DFT (LDA) gives a BaIrSnGe(100) slab (P4/nmm) (6.3-Å-thick slab) (remark: doubtful: it includes the strain energy of another functional's geometry) a surface energy of 1.01 J/m². DFT-r2SCAN predicts that a B2 thorium monoselenide(110) slab (5.1-Å-thick slab) has a surface energy of 0.97 J/m².